Computed values

Formula	Symmetry	Method	Result
AlMg2CuSe4	No. 121	Boltzmann equation in r2SCAN+rVV10	r2SCAN BTE coherent share of κ_lat at 300 K 2.15 %; lattice thermal conductivity anisotropy ratio κ_max/κ_min at 300 K (BTE, r2SCAN) 1.03; lattice contribution to the thermal conductivity along the least conducting axis at 300 K, calculated by solving the BTE with the r²SCAN functional 5.82 W/mK; average phonon broadening relative to mode frequency at 300 K from the BTE with the r2SCAN functional 1.53 %; average lattice thermal conductivity at 300 K (r2SCAN+rVV10) 5.9 W/mK
Ta3Te2	No. 139	anisotropic Eliashberg theory in r2SCAN	anisotropic Eliashberg T_c (r2SCAN) 1.6 K